Task: estimate the transition-state theory on optB88-vdW//r²SCAN+rVV10 result for the reaction [C4H7O]H* + RuO4 → [C4H7O]ORuO2(OH)* at a full inhibitor layer of butanal (bound by butanal → C4H8O*; 0.9 per nm²) on a-Si₃N₄ slab terminated by NH₂ (4.3 nm⁻²) and NH (4.3 nm⁻²) (supercell area 1.16 nm², p_gas = 10 Pa) (remark: not checked against measurements; its edge-sharing tetrahedra may be unusually reactive; one patch of a glass that a learned potential made; the slab has a lower form; with estimated vibrations).
Answer: log10 of net reaction events per site per second at 150 °C, disregarding competing reactions 4.2, log10 of net reaction events per site per second at 250 °C, disregarding competing reactions 3.8 and log10 of net reaction events per site per second at 350 °C, disregarding competing reactions 3.1